In the lab, K3CoF6 (cubic, Fm-3m) shows a density of 3.11 g/cm³.
Q: What does r2SCAN+U give for K3CoF6 in P21/c?
A: The ρ is 2.97 g/cc and the energy relative to the most stable decomposition products is -10 meV atom⁻¹.

Experiment gives BaGa2Se4 (SrAl2Se4 type, Cccm) a density of 4.78 g/cm³ (directly measured density).
Task: estimate the rev-vdW-DF2 result for tetragonal BaGa<sub>2</sub>Se<sub>4</sub> in No. 97.
Answer: ρ 4.90 g/cc and energy relative to the most stable decomposition products 9 meV atom⁻¹

Task: estimate the r2SCAN+D4 result for CuGa6Sb7Te8Cl24 in P-1.
Answer: ρ 3.79 g/cc and energy relative to the most stable decomposition products -7 meV atom⁻¹

Task: estimate the r2SCAN+U result for tetragonal ZnMnV<sub>4</sub>O<sub>8</sub> in No. 82.
Answer: ρ 4.93 g/cc and energy relative to the most stable decomposition products 3 meV atom⁻¹

Task: estimate the DFT (r2SCAN) result for tetragonal Sr<sub>6</sub>NiZn<sub>2</sub> in No. 87.
Answer: ρ 3.59 g/cc, crystal binding energy relative to isolated atoms 2.06 eV per atom and N(E<sub>F</sub>) 0.71 per eV per atom

Experiment gives ScP (Fm-3m) a density of 3.28 g/cm³ (X-ray) and a cohesive energy of 1062 kJ/mol (heats of formation).
Q: What does DFT (r2SCAN) give for NaCl-type scandium phosphide?
A: The ρ is 3.35 g/cc, the crystal binding energy relative to isolated atoms is 5.40 eV per atom and the N(E<sub>F</sub>) is 0.10 per eV per atom.

Task: estimate the r2SCAN+rVV10 result for monoclinic Ca<sub>2</sub>(CN<sub>2</sub>)I<sub>2</sub> in No. 12.
Answer: ρ 3.50 g/cc, energy relative to the most stable decomposition products 13 meV atom⁻¹ and crystal binding energy relative to isolated atoms 4.90 eV per atom

Task: estimate the DFT (r2SCAN) result for orthorhombic K<sub>2</sub>AgAs in No. 63.
Answer: ρ 3.65 g/cc, energy relative to the most stable decomposition products -38 meV atom⁻¹ and crystal binding energy relative to isolated atoms 2.36 eV per atom